Calculated properties

| Formula | Case | Theory | Remark | Soft-mode wavenumber along a [1/cm] | ω$_{soft}$ (E ∥ b) [1/cm] | Wavenumber of the soft transverse optical phonon polarised along c [1/cm] | Soft-mode fraction of the ionic dielectric constant along a | Fraction of the b-axis ionic permittivity due to the soft mode | Relative weight of the soft mode in the phonon part of the permittivity (E ∥ c) |
|---|---|---|---|---|---|---|---|---|---|
| BaTiO$_3$ (perovskite, 8 f.u. cell, 6 La in place of Ba, 6 Al in place of Ti) | one quasi-random cell, stress-free, space group Ama2, pseudocubic axes a ≤ b ≤ c | r²SCAN+rVV10 | this method missed its lab check | 168 | 172 | 172 | 0.45 | 0.24 | 0.24 |
| V-substituted anatase TiO$_2$ with 4 of the Ti atoms replaced and 1 removed in every 16 formula units | lowest arrangement found, stress-free, space group C2, the ideal anatase cell's axes a ≤ b | DFT (PBEsol) | the same calculation in r2SCAN+rVV10 missed its lab check; the cell is polar, so this may be a frozen ferroelectric's response | 39 | 39 | 39 | 0.33 | 0.33 | 0.21 |